Calculated properties

| Formula | System | Functional | Remark | Result |
|---|---|---|---|---|
| a-In-Ga-O (cation ratio In:Ga = 2:1) | Ga atom (bonded to 5 O; 3.53 Å from the defect) at an O vacancy holding one H (charge -1; as H on metal; the missing O was bonded to 2 In and 1 Ga; nearest metals Ga at 1.8 Å, In at 2.0 Å, In at 2.4 Å, In at 3.4 Å and In at 3.5 Å) | r²SCAN | such values missed their lab check; a learned potential made the glass; it may ionize in a larger cell; metals trap two of the electrons, and in HSE06 such forms are almost never as stable as charge +1; includes a lasting rearrangement of the glass | quadrupole coupling C_Q of ⁷¹Ga 16.4 MHz; field-gradient asymmetry η 0.47 |
| amorphous Ga-Zn oxide (Ga:Zn = 2:1) | Ga atom (bonded to 4 O at 1.82 to 1.88 Å) (the 3rd highest in coupling of 4 such), defect-free, quenched sample 3 | r²SCAN | such values missed their lab check; a learned potential made the glass | quadrupole coupling C_Q of ⁷¹Ga -13.1 MHz; field-gradient asymmetry η 0.65 |
| amorphous Ga2O3 | Ga atom (bonded to 4 O; 3.74 Å from the defect) at an O vacancy (charge +2; the missing O was bonded to 3 Ga; nearest metals Ga at 1.6 Å, Ga at 2.5 Å, Ga at 2.7 Å, Ga at 3.2 Å and Ga at 3.3 Å) | LAK on r²SCAN geometries | such values missed their lab check; a learned potential made the glass | quadrupole coupling C_Q of ⁷¹Ga -10.9 MHz |
| amorphous In-Ga-Zn oxide (In:Ga:Zn = 1:4:1) | Ga atom (bonded to 4 O; 2.64 Å from the defect) at an O vacancy (charge +2; the missing O was bonded to 1 In and 2 Ga; nearest metals Ga at 2.1 Å, In at 2.1 Å, Ga at 2.6 Å, Ga at 3.0 Å and In at 3.5 Å) | r²SCAN | such values missed their lab check; a learned potential made the glass | quadrupole coupling C_Q of ⁷¹Ga 27.1 MHz; field-gradient asymmetry η 0.52 |
| amorphous In-Ga-Zn oxide (In:Ga:Zn = 1:3:2) | Ga atom (bonded to 5 O; to 4 O without the defect; 3.24 Å from the defect) at an O vacancy (charge 0; the missing O was bonded to 2 In, 1 Ga and 1 Zn; nearest metals In at 1.8 Å, Zn at 1.9 Å, In at 2.3 Å, Zn at 3.2 Å and Ga at 3.2 Å) | r²SCAN | such values missed their lab check; a learned potential made the glass; includes a lasting rearrangement of the glass | quadrupole coupling C_Q of ⁷¹Ga 36.8 MHz; field-gradient asymmetry η 0.22 |
| amorphous oxide with a metal composition of In:Ga:Zn = 3:2:1 | Ga atom (neighbours O at 1.80, 1.81, 1.91 and 2.08 Å; nearest metal Ga at 3.08 Å; 2.22 Å from the defect) at an O vacancy (charge +2; the missing O was bonded to 1 In, 1 Ga and 1 Zn; nearest metals Ga at 2.2 Å, In at 2.5 Å, Zn at 2.6 Å, In at 3.1 Å and Ga at 3.5 Å) | LAK on r²SCAN geometries | such values missed their lab check; a learned potential made the glass | quadrupole coupling C_Q of ⁷¹Ga 38.3 MHz; field-gradient asymmetry η 0.80 |
| a-Ga-Zn-O (cation ratio Ga:Zn = 5:1) | Ga atom (with a share of the trapped electrons; neighbours O at 1.87, 1.94, 1.95 and 2.03 Å; nearest metal Ga at 2.47 Å; 4.9 Å from the defect) at interstitial H (charge -1; as a hydroxyl; nearest metals Ga at 2.3 Å, Zn at 2.4 Å, Ga at 2.6 Å, Ga at 3.1 Å and Zn at 3.2 Å) | r²SCAN | such values missed their lab check; a learned potential made the glass; metals trap two of the electrons; the sign means little, as η is near 1 | quadrupole coupling C_Q of ⁷¹Ga -18.5 MHz; field-gradient asymmetry η 0.99 |
| amorphous In-Ga-Zn oxide (In:Ga:Zn = 2:1:2) | Ga atom (bonded to 3 O and 1 H; to 4 O without the defect; 1.54 Å from the defect) at an O vacancy holding one H (charge -1; as H on metal; the missing O was bonded to 1 In, 1 Ga and 1 Zn; nearest metals Ga at 1.5 Å, Zn at 1.9 Å, In at 2.0 Å, Zn at 3.4 Å and Zn at 3.7 Å) | HSE06 on r²SCAN geometries | such values missed their lab check; a learned potential made the glass; it may ionize in a larger cell; metals trap two of the electrons, and in HSE06 such forms are almost never as stable as charge +1 | quadrupole coupling C_Q of ⁷¹Ga -11.7 MHz |
| low-density amorphous InGaZnO4 (5.24 g/cm³) | Ga atom (bonded to 4 O; 3.31 Å from the defect) at interstitial H (charge +1; as a hydroxyl; nearest metals Zn at 2.5 Å, Zn at 2.6 Å, Ga at 3.3 Å, Zn at 3.4 Å and In at 3.4 Å) | LAK on r²SCAN geometries | such values missed their lab check; a learned potential made the glass; includes a lasting rearrangement of the glass | quadrupole coupling C_Q of ⁷¹Ga 11.4 MHz |
| amorphous oxide with a metal composition of In:Ga:Zn = 2:3:1 | Ga atom (bonded to 4 O; to 5 O without the defect; 2.36 Å from the defect) at an O vacancy (charge 0; the missing O was bonded to 2 In and 2 Ga; nearest metals In at 1.9 Å, Ga at 1.9 Å, Ga at 2.4 Å, In at 2.4 Å and In at 3.6 Å) | LAK on r²SCAN geometries | such values missed their lab check; a learned potential made the glass | quadrupole coupling C_Q of ⁷¹Ga 13.9 MHz |
| amorphous oxide with a metal composition of In:Ga:Zn = 1:3:6 | Ga atom (bonded to 4 O; 3.02 Å from the defect) at an O vacancy holding one H (charge -1; as H on metal; the missing O was bonded to 1 Ga and 3 Zn; nearest metals Zn at 1.5 Å, Ga at 1.7 Å, Zn at 2.0 Å, Zn at 2.3 Å and Ga at 3.4 Å) | LAK on r²SCAN geometries | such values missed their lab check; a learned potential made the glass; metals trap two of the electrons, and in HSE06 such forms are almost never as stable as charge +1 | quadrupole coupling C_Q of ⁷¹Ga 13.1 MHz |
| amorphous oxide with a metal composition of In:Ga:Zn = 1:2:1 | Ga atom (bonded to 4 O; 3.55 Å from the defect) at an O vacancy (charge 0; the missing O was bonded to 1 In, 1 Ga and 1 Zn; nearest metals Ga at 1.7 Å, Zn at 1.7 Å, In at 2.9 Å, Ga at 3.1 Å and Ga at 3.2 Å) | LAK on r²SCAN geometries | such values missed their lab check; a learned potential made the glass; includes a lasting rearrangement of the glass | quadrupole coupling C_Q of ⁷¹Ga 9.8 MHz |
| a-Ga-Zn-O (cation ratio Ga:Zn = 1:1) | Ga atom (bonded to 4 O; 2.93 Å from the defect) at an O vacancy (charge +2; the missing O was bonded to 1 Ga and 2 Zn; nearest metals Ga at 2.3 Å, Zn at 2.4 Å, Zn at 2.9 Å, Ga at 2.9 Å and Ga at 3.1 Å) | LAK on r²SCAN geometries | such values missed their lab check; a learned potential made the glass | quadrupole coupling C_Q of ⁷¹Ga 6.0 MHz |
| amorphous In-Ga oxide (In:Ga = 1:2) | Ga atom (bonded to 5 O; 2.72 Å from the defect) at interstitial H (charge +1; as a hydroxyl; nearest metals In at 2.5 Å, In at 2.5 Å, In at 2.7 Å, Ga at 2.7 Å and Ga at 2.7 Å) | HSE06 on r²SCAN geometries | such values missed their lab check; a learned potential made the glass | quadrupole coupling C_Q of ⁷¹Ga -16.3 MHz |
| amorphous In-Ga oxide (In:Ga = 1:5) | Ga atom (bonded to 5 O; 3.84 Å from the defect) at an O vacancy with one H 2.8 Å away (charge -1; as H on metal; the missing O was bonded to 3 Ga; the metals nearest to the vacant site are Ga at 1.5 Å, Ga at 1.7 Å, Ga at 2.2 Å, Ga at 3.2 Å and Ga at 3.3 Å) | HSE06 on r²SCAN geometries | such values missed their lab check; a learned potential made the glass; metals trap two of the electrons, and in HSE06 such forms are almost never as stable as charge +1 | quadrupole coupling C_Q of ⁷¹Ga 15.1 MHz |
| a-In-Ga-O (cation ratio In:Ga = 3:1) | Ga atom (bonded to 5 O; 3.57 Å from the defect) at interstitial H (charge +1; as a hydroxyl; nearest metals In at 2.5 Å, In at 2.7 Å, In at 2.9 Å, In at 3.2 Å and In at 3.3 Å) | LAK on r²SCAN geometries | such values missed their lab check; a learned potential made the glass; the sign means little, as η is near 1 | quadrupole coupling C_Q of ⁷¹Ga 20.6 MHz |
| a-Ga-Zn-O (cation ratio Ga:Zn = 1:2) | Ga atom (bonded to 4 O; 3.58 Å from the defect) at interstitial H (charge -1; as a hydroxyl; nearest metals Ga at 2.3 Å, Zn at 2.4 Å, Zn at 2.6 Å, Zn at 2.7 Å and Zn at 3.0 Å) | HSE06 on r²SCAN geometries | such values missed their lab check; a learned potential made the glass; metals trap two of the electrons, and in HSE06 such forms are almost never as stable as charge +1; includes a lasting rearrangement of the glass | quadrupole coupling C_Q of ⁷¹Ga -24.8 MHz |
| amorphous In-Ga-Zn oxide (In:Ga:Zn = 1:1:2) | Ga atom (bonded to 4 O; 3.28 Å from the defect) at an O vacancy (charge +2; the missing O was bonded to 1 Ga and 2 Zn; nearest metals Zn at 2.4 Å, Zn at 2.5 Å, Ga at 3.0 Å, Zn at 3.1 Å and Ga at 3.3 Å) | r²SCAN | such values missed their lab check; a learned potential made the glass | quadrupole coupling C_Q of ⁷¹Ga 7.6 MHz; field-gradient asymmetry η 0.87 |